Simulation summary

PBEsol predicts that V2Ta4C3N3 (space group P3m1) has an average DOS within approximately ±0.4 eV of the Fermi level of 0.577 states/eV per atom, a polycrystalline shear modulus in the Voigt-Reuss-Hill approximation of 189.5 GPa, a Young's modulus (Voigt–Reuss–Hill average) of 476.1 GPa, an elastic stiffness c11 of 575.0 GPa, an elastic stiffness c12 of 208.4 GPa and an elastic stiffness c13 of 141.0 GPa.
PBEsol predicts that bismuth niobate (space group I4$_1$/a, no. 88) has a lowest optical-branch frequency at the BZ center (negative for an imaginary mode) of 69.64 1/cm.